First-principles data

r2SCAN meta-GGA run on CdHgTe2 (Cm, No. 8) finished: ΔHf = -0.37 eV/atom
DFT-LDA run on CN3Zr4 (C2/m, No. 12), point defect S_N (site 2 of 2), dopant: S, 8.33% (remark: doubtful: the average over energy may be far from the value at the Fermi level itself, and can even change the other way) finished: DOS near EF (about ±0.4 eV) = 0.285 states/eV per atom
DFT (PBEsol) run on BeCd2SSe2(010) surface (Imm2, No. 44), 18.4 Å thick layer finished: valence band maximum below the vacuum level = 5.46 eV
DFT (PBEsol) run on Cl3CoNa (Cmcm, No. 63), point defect Pb_Na, substitution level 1/6 (remark: doubtful) finished: length of lattice vector b = 12.00 Å
MS2 run on rock-salt PbS, neutral point defect S_i, 32-atom supercell finished: computed widest gap in the density of states around EF = 0.261 eV, computed electronic gap between occupied and empty levels = 0.261 eV; vs expt.: undoped PbS (Fm-3m): band gap = 0.4 eV (298 K)
DFT (PBE) run on Mg2ZnO3 (P-3m1), (10-10) surface, 10.4 Å film finished: conduction band minimum below the vacuum level = 3.98 eV
BLYP run on Ge2PdPt(010) surface (Pmc21, No. 26), 18.4 Å thick layer (remark: doubtful: it includes the strain energy of another functional's geometry) finished: specific surface energy = 0.96 J m⁻²
r2SCAN meta-GGA run on Nb2Mo3 (I4/mmm), (110) surface, 6.7 Å film finished: electron work function = 4.60 eV